Computed values

When the (100) surface of ScAlTa2O8 [Cmmm] (9.7 Å film) is calculated with HSEsol, the ionization energy is 7.14 eV.
When molybdenum at the antimony position (Mo(Sb)) in famatinite-type Cu3SbSe4 (site fraction 1/4) is calculated with BEEF-vdW (remark: doubtful: the average over energy may be far from the value at the Fermi level itself, and can even change the other way), the density of states within about 0.4 eV of the Fermi level is 0.419 states/eV per atom.
When trigonal Hf9Zr13Ta2N24 [P31m] (intermediate defect pair) is calculated with DFT (r2SCAN), the density of states within about 0.4 eV of the Fermi level is 0.266 states/eV per atom.
We ran WC on monoclinic Mg4SnSe2STe2 [Pm] (remark: doubtful: it includes the strain energy of another functional's geometry) and found that its formation energy is -0.94 eV/atom.
We ran hybrid DFT (HSE06) on the (010) surface of Zr2TiRuN4 [P21/m] (8.0 Å film) and found that its theoretical band gap is 0.00 eV.
We ran HISS on TiAl3-type Pd3In and found that its density of states within about 0.4 eV of the Fermi level is 0.242 states/eV per atom.
We ran r²SCAN+SOC on sulfur at the nitrogen position (S(N)) in Ti2ZnN MAX phase (site fraction 1/8) (remark: doubtful: it includes the strain energy of another functional's geometry) and found that its substitution energy is 2.58 eV.
We ran PET-OMat-S (machine-learned potential) on a neutral In vacancy in Hf5In [P4/mmm] (24-atom cell, In-rich) and found that its formation energy is 1.84 eV.
We ran optPBE-vdW on the (11-20) facet of rhombohedral Sc4Pd2NiZn [R-3m] (4.6 Å slab) and found that its work function is 3.52 eV.
We ran r²SCAN+rVV10 on chlorine at the oxygen position (Cl(O)) in cubic perovskite BaFeO3 (site fraction 1/24) (remark: doubtful: it includes the strain energy of another functional's geometry) and found that its substitution energy is 0.96 eV.
We ran MACE-MPA-0 (machine-learned potential) on tetragonal CoNi2Al2 [I4/mmm] and found that its volume is 11.6 Å³/atom.
When cadmium at the gallium position (Cd(Ga)) (site 2 of 3) in triclinic In5Ga3Se7S [P1] (site fraction 1/6) is calculated with MS-B86bl (remark: doubtful: the moment doesn't fit the electron count, so bands are partly filled on this k-mesh), the net spin moment of the cell is 0.562 μB and the largest spin moment on one atom is 0.035 μB.